Calculated properties

Crystal; Space group; System; Theory; Substitution energy [eV]
Cd4Hg3S5Se2; Cm; Cl substituting for Se (next to 3 Cd and 1 Hg), 1 in 6; PET-MAD-S 1.6 (machine-learned potential); -0.6